Computed values

Within r²SCAN+rVV10 with HSE06 band edges, F on O's site in PdSeO3 (space group C2/m) (site 8j at 0.22 0.31 0.71) is found to have a transition level above valence band (+1/0) of 1.22 eV, a transition level below conduction band (+1/0) of 0.98 eV, a transition level above valence band (0/-1) of 1.81 eV and a transition level below conduction band (0/-1) of 0.38 eV.